Simulation summary

compound & system & theory & remark & result \\
\hline
hafnon (HfSiO4) & Be replacing Si (Be_Si) & r2SCAN meta-GGA & the spin is unsure & unpaired electrons (charge -1) 1; unpaired electrons (charge -2) 0.0 \\
cubic diamond (C) & As-C pair (As_C–C_i), charge -1, Cs symmetry, local vibrational mode: the 2nd highest of 5 found about its light atoms & r2SCAN meta-GGA & the defect has a further local mode, which wasn't calculated & harmonic wavenumber 1663 cm-1; harmonic wavenumber (¹³C in place of ¹²C at the defect's C) 1624 cm-1 \\
Ru substituting for Co at the Σ3 (112)[1-10] symmetric tilt grain boundary of fluorite CoSi2 & with 2.89 solute atoms per square nanometre & r2SCAN meta-GGA & - & shortest Ru-Si distance 2.40 Å; Bader charge of the Ru solute -1.18 e; expansion normal to the boundary, relative to the clean one 0.10 Å \\
a-InGaZnO (In:Ga:Zn = 2:1:1) & In atom (bonded to 6 O; 3.72 Å from the defect) at interstitial H (charge -1; as H on metal; nearest metals In at 1.8 Å, In at 2.7 Å, Zn at 2.8 Å, Zn at 2.9 Å and Zn at 3.5 Å) & r2SCAN meta-GGA & such values missed their lab check, which had only other elements; a learned potential made the glass; usually not the lowest form at this charge & quadrupole coupling C_Q of ¹¹⁵In 111 MHz; field-gradient asymmetry η 0.86 \\